DFT results

- SnCsClI₂ (No. 47), -1% [010] uniaxial strain: GW (G0W0 from PBE) calculated smallest direct gap 2.694 eV